Within PET-OMat-S (machine-learned potential), GeSi₉ (I4̄, no. 82) is found to have an energy of formation of 0.0 eV/atom.